{"formula": "Ni4ZnAl", "sg": "C2/m", "case": "(100) face, 15.3 Å thick film", "xc": "DFT-PBEsol", "density of electronic states g(E) within roughly 0.2 eV on either side of the Fermi level [states/eV per atom]": 0.940}
{"formula": "TaCo2In", "sg": "Fm-3m", "case": "(110) face, 8.6 Å thick film", "xc": "DFT-PBEsol", "density of electronic states g(E) within roughly 0.2 eV on either side of the Fermi level [states/eV per atom]": 0.850, "spin polarization P close to the Fermi level [%]": 12.02, "largest local magnetic moment (spin contribution) [μB]": 0.437}
{"formula": "ReB2-type WB2", "xc": "DFT (LDA)", "density of electronic states g(E) within roughly 0.2 eV on either side of the Fermi level [states/eV per atom]": 0.125}
{"formula": "PtPd2Ag6", "sg": "C2/m", "xc": "DFT-PBEsol", "remark": "doubtful", "density of electronic states g(E) within roughly 0.2 eV on either side of the Fermi level [states/eV per atom]": 0.283}
{"formula": "Pd8Al2Sb", "sg": "C2/m", "case": "(100) face, 6.6 Å thick film", "xc": "optB88-vdW", "density of electronic states g(E) within roughly 0.2 eV on either side of the Fermi level [states/eV per atom]": 0.502}
{"formula": "Co2PtNi3Al6", "case": "thin (100)-oriented layer, film thickness ca. 12 Å, Miller indices {102} in the underlying tetragonal lattice, Ru substitution at the outermost Co positions", "xc": "DFT (r2SCAN)", "density of electronic states g(E) within roughly 0.2 eV on either side of the Fermi level [states/eV per atom]": 0.437, "spin polarization P close to the Fermi level [%]": -7.39, "largest local magnetic moment (spin contribution) [μB]": 1.021}
{"formula": "Zr4GaPN2", "sg": "P-6m2", "case": "(11-20) face, 5.0 Å thick film", "xc": "DFT (LDA)", "density of electronic states g(E) within roughly 0.2 eV on either side of the Fermi level [states/eV per atom]": 0.434}
{"formula": "La3PdGa3Ge2", "sg": "P-62m", "xc": "OFR2", "density of electronic states g(E) within roughly 0.2 eV on either side of the Fermi level [states/eV per atom]": 0.431}
{"formula": "CaTl3", "sg": "Pm-3m", "xc": "mBEEF", "density of electronic states g(E) within roughly 0.2 eV on either side of the Fermi level [states/eV per atom]": 0.518, "⟨v_F⟩ [10⁵ m/s]": 9.306}
{"formula": "Y3NiCu2Al3", "sg": "P-62m", "case": "(10-10) surface, 18.0 Å film", "xc": "HSEsol", "density of electronic states g(E) within roughly 0.2 eV on either side of the Fermi level [states/eV per atom]": 0.626}
{"formula": "WRu4Al3", "sg": "I4/mmm", "case": "(100) face, 10.6 Å thick film", "xc": "DFT-PBEsol", "density of electronic states g(E) within roughly 0.2 eV on either side of the Fermi level [states/eV per atom]": 0.605}
{"formula": "NbWMo3", "sg": "I4mm", "case": "(100) face, 6.3 Å thick film", "xc": "DFT-PBEsol", "density of electronic states g(E) within roughly 0.2 eV on either side of the Fermi level [states/eV per atom]": 1.051}
{"formula": "VMo2CrN4", "sg": "P3m1", "xc": "r²SCAN+rVV10", "density of electronic states g(E) within roughly 0.2 eV on either side of the Fermi level [states/eV per atom]": 0.396}
{"formula": "Ca3Pt4Si2", "sg": "C2/m", "xc": "vdW-DF-cx", "density of electronic states g(E) within roughly 0.2 eV on either side of the Fermi level [states/eV per atom]": 0.528}
{"formula": "YScAuAg", "case": "(110) film, about 10 Å thick, with Cu for the outermost Ag", "xc": "DFT-PBEsol", "density of electronic states g(E) within roughly 0.2 eV on either side of the Fermi level [states/eV per atom]": 0.907}
{"formula": "EuCuGa3", "sg": "I4mm", "case": "(100) face, 6.3 Å thick film", "xc": "HISS", "remark": "not the ground state; doubtful", "density of electronic states g(E) within roughly 0.2 eV on either side of the Fermi level [states/eV per atom]": 0.451}